Crystal & Space group & Case & Functional & Result \\
\hline
C$_{3}$H$_{9}$AsN$_{6}$O$_{4}$ & P$\bar{1}$ & (1$\bar{1}$1) face, H-terminated, with O beneath, from the bulk band edges & r2SCAN+rVV10 & ionization potential 6.64 eV \\
monoclinic Ga$_{2}$O$_{3}$ & - & silicon atom occupying a gallium lattice site neighboring interstitial oxygen (Si$_\text{Ga}$–O$_\text{i}$) & PBE0 & binding energy (positive if they attract) (Si_Ga(+1) + O_i(0) → Si_Ga–O_i(+1)) 0.18 eV; binding energy (positive if they attract) (Si_Ga(+1) + O_i(-2) → Si_Ga–O_i(-1)) 1.09 eV \\
TaSe$_{4}$ & P4/mcc & - & DFT (r2SCAN) & volume 22.9 Å³ per atom \\
Bi$_{2}$Ca$_{2}$Sr & P$\bar{3}$m1 & (0001) face, Ca-terminated, with Bi beneath & r2SCAN+rVV10 & empty surface states below conduction bottom 0.17 eV; tensile surface stress averaged over directions 0.6 N/m \\